Simulation summary

| compound | space group | case | theory | result | measured |
|---|---|---|---|---|---|
| K3NiPt5 | P-3m1, no. 164 | - | r²SCAN | crystal density 11.18 g/cc; decomposition energy (negative if stable) 101 meV/atom; cohesive energy 4.13 eV per atom; total DOS at the Fermi energy 0.30 per eV per atom | - |
| V2Au3P3 | C2/m, no. 12 | - | r2SCAN+rVV10 | crystal density 10.91 g/cc; decomposition energy (negative if stable) 69 meV/atom; cohesive energy 4.42 eV per atom; total DOS at the Fermi energy 0.28 per eV per atom | - |
| Fe3In | Pm-3m | - | r²SCAN | crystal density 8.43 g/cc; decomposition energy (negative if stable) 143 meV/atom; cohesive energy 3.96 eV per atom; total DOS at the Fermi energy 0.55 per eV per atom | - |
| CuGe3 | P-3m1, no. 164 | - | r²SCAN | crystal density 5.84 g/cc; decomposition energy (negative if stable) 21 meV/atom; cohesive energy 3.86 eV per atom; total DOS at the Fermi energy 0.11 per eV per atom | - |
| B1 YAs | - | - | PBEsol | crystal density 5.73 g/cc; decomposition energy (negative if stable) -245 meV/atom; total DOS at the Fermi energy 0.11 per eV per atom | density 5.59 g/cm³ (298 K) |
| Sr12Pb4Po3Te13 | R3m, no. 160 | no spin | r2SCAN+rVV10 | crystal density 5.83 g/cc; cohesive energy 3.94 eV per atom | - |
| Ru2VO6 | Pc, no. 7 | - | r2SCAN+U | crystal density 6.30 g/cc; decomposition energy (negative if stable) 4 meV/atom; total DOS at the Fermi energy 0.28 per eV per atom | - |
| Ti3MoN5 | Amm2 | - | r²SCAN | crystal density 5.58 g/cc; cohesive energy 6.27 eV per atom; total DOS at the Fermi energy 0.33 per eV per atom | - |
| Pb2BiO6 | P-3 | - | r²SCAN | crystal density 8.93 g/cc; decomposition energy (negative if stable) 84 meV/atom; cohesive energy 3.70 eV per atom; total DOS at the Fermi energy 0.03 per eV per atom | - |
| LaMnNi2 | R-3m | - | r²SCAN | crystal density 7.01 g/cc; decomposition energy (negative if stable) 28 meV/atom; cohesive energy 4.37 eV per atom; total DOS at the Fermi energy 0.56 per eV per atom | - |
| BaZrS3 | Cmcm, no. 63 | - | r²SCAN | crystal density 4.38 g/cc; decomposition energy (negative if stable) 31 meV/atom; cohesive energy 5.43 eV per atom | - |
| ZnRh2SiS6 | P21, no. 4 | - | r2SCAN+rVV10 | crystal density 4.50 g/cc; decomposition energy (negative if stable) 36 meV/atom; cohesive energy 4.37 eV per atom | - |
| PtRh2Se5 | P-1, no. 2 | no spin | r2SCAN+rVV10 | crystal density 8.45 g/cc; cohesive energy 4.31 eV per atom; total DOS at the Fermi energy 0.293 per eV per atom | - |
| Cu3VS3 | P-1 | - | r2SCAN+rVV10 | crystal density 5.08 g/cc; cohesive energy 4.32 eV per atom | - |
| CaLuAgTe3 | R3m, no. 160 | - | r2SCAN+rVV10 | crystal density 6.32 g/cc; decomposition energy (negative if stable) 44 meV/atom; cohesive energy 4.18 eV per atom | - |
| Sr3WP4 | C2/m, no. 12 | - | r²SCAN | crystal density 4.36 g/cc; cohesive energy 4.12 eV per atom; total DOS at the Fermi energy 0.223 per eV per atom | - |
| NaSr2TcO6 | P21/c | - | r²SCAN | crystal density 4.88 g/cc; decomposition energy (negative if stable) -41 meV/atom; cohesive energy 5.13 eV per atom | - |
| Cs3Li2InSn3 | Pnma, no. 62 | - | r²SCAN | crystal density 3.68 g/cc; decomposition energy (negative if stable) 75 meV/atom; cohesive energy 2.25 eV per atom | - |
| Cr2Si | Cmcm, no. 63 | - | r²SCAN | crystal density 5.77 g/cc; decomposition energy (negative if stable) 63 meV/atom; cohesive energy 4.01 eV per atom; total DOS at the Fermi energy 0.54 per eV per atom | - |
| Ti2SiN4 | Pnma, no. 62 | - | r²SCAN | crystal density 4.13 g/cc; decomposition energy (negative if stable) 162 meV/atom; cohesive energy 6.14 eV per atom | - |
| NdTiTe3 | Pnma, no. 62 | - | r2SCAN+rVV10 | crystal density 6.57 g/cc; decomposition energy (negative if stable) 43 meV/atom; total DOS at the Fermi energy 0.09 per eV per atom | - |
| NiSi2Sb | P-3, no. 147 | - | r2SCAN+rVV10 | crystal density 5.27 g/cc; decomposition energy (negative if stable) 79 meV/atom; cohesive energy 4.53 eV per atom; total DOS at the Fermi energy 0.30 per eV per atom | - |
| RhOSe | P21/c, no. 14 | - | r2SCAN+rVV10 | crystal density 7.70 g/cc; cohesive energy 4.35 eV per atom; total DOS at the Fermi energy 0.091 per eV per atom | - |
| CuGaGeP3 | C2, no. 5 | - | r2SCAN+rVV10 | crystal density 4.42 g/cc; decomposition energy (negative if stable) 36 meV/atom; cohesive energy 3.88 eV per atom; total DOS at the Fermi energy 0.14 per eV per atom | - |
| γ-In2Se3 | - | - | r2SCAN+rVV10 | crystal density 5.36 g/cc; decomposition energy (negative if stable) -20 meV/atom; cohesive energy 3.35 eV per atom | In2Se3 (orthorhombic): density 5.67 g/cm³; In2Se3 (phase not stated): cohesive energy 3.05 eV per atom (heats of formation) |
| LiMgSc5V2N8 | P3m1, no. 156 | - | PBEsol | crystal density 4.52 g/cc; decomposition energy (negative if stable) 108 meV/atom; total DOS at the Fermi energy 0.20 per eV per atom | - |
| Pd2SnS12 | P-1, no. 2 | - | r2SCAN+rVV10 | crystal density 3.44 g/cc; decomposition energy (negative if stable) 64 meV/atom; cohesive energy 3.46 eV per atom | - |
| TiV4CrGa2 | R3m, no. 160 | - | r²SCAN | crystal density 6.37 g/cc; decomposition energy (negative if stable) 29 meV/atom; cohesive energy 4.34 eV per atom | - |
| Sr5C2Te | Cm | - | r²SCAN | crystal density 3.23 g/cc; decomposition energy (negative if stable) 149 meV/atom; cohesive energy 3.74 eV per atom; total DOS at the Fermi energy 0.10 per eV per atom | - |
| FrDy2AlO5 | I4/mcm | - | r²SCAN | crystal density 8.64 g/cc; decomposition energy (negative if stable) 321 meV/atom | - |
| NaTmGe | Pnma | - | r²SCAN | crystal density 5.74 g/cc; decomposition energy (negative if stable) 113 meV/atom | - |
| WC-type MoN | - | - | r²SCAN | crystal density 9.06 g/cc; decomposition energy (negative if stable) 140 meV/atom; cohesive energy 5.62 eV per atom; total DOS at the Fermi energy 0.53 per eV per atom | MoN (hexagonal): density 9.18 g/cm³ (theoretical (full) density) |